At the ωB97X-D3(BJ) level, gaseous Zr(SiMe3)(OMe)3 (name: trimethoxo(trimethylsilyl)zirconium) shows a Zr-Si distance of 2.722 Å, a Zr-O distance (center to ligand) of 1.923 Å, a O-Zr-O angle of 115 degrees, a smallest O-Zr-Si angle of 102 degrees and a largest O-Zr-Si angle of 103 degrees.